DFT results

TPSS run on monoclinic MnTiO₄ (P2₁/c) finished: net spin moment = 0.00 μ_B/atom